When NbTaY2N4O2 (space group Pm) is calculated with HSE, the average distance between Nb and its 5 nearest neighbours is 1.997 Å and the average distance between Ta and its 5 nearest neighbours is 1.996 Å.